DFT results

Task: estimate the PBEsol result for Co3Ni (space group Imm2).
Answer: volume 10.3 Å³/atom

Q: What does PBEsol give for KLaHfSnO6 (space group P4mm) (1 + 1 superlattice)?
A: The volume is 13.5 Å³/atom.

Q: What does PBE give for ordered Al0.5Ga0.5N (space group Pca21) (2 + 2 superlattice)?
A: The mean distance from Al to its 4 nearest neighbours is 1.908 Å.

Task: estimate the MACE-MPA-0+D3(BJ) (machine-learned potential) result for RbO (space group Immm).
Answer: formation energy -1.24 eV/atom
In the lab, it shows a formation enthalpy of -472 kJ/mol for Rb2O2 (298 K).

Q: What does PBE give for ZrNbN2 (space group P4/mmm)?
A: The volume is 11.4 Å³/atom.

Task: estimate the LDA result for MgSnO3 (magnesium metastannate) (space group Cm) (remark: doubtful: it includes the strain energy of another functional's geometry).
Answer: formation energy -2.15 eV/atom

Q: What does PBE give for ordered ZnS0.25Se0.25Te0.5 (space group P4mm)?
A: The volume is 22.5 Å³/atom.

Task: estimate the PET-MAD-S 1.6+D3(BJ) (machine-learned potential) result for a sheet of SnSSe (two layers, parallel, Se over Se).
Answer: binding energy of the two layers 0.280 J/m²